{"compound": "half-Heusler MgNiBi", "method": "DFT-r2SCAN", "magnetic moment [μ_B/atom]": 0.00}
{"compound": "Cr2Ga3", "space_group": "P4/m, #83", "method": "DFT-r2SCAN", "heat of formation [eV atom⁻¹]": -0.03}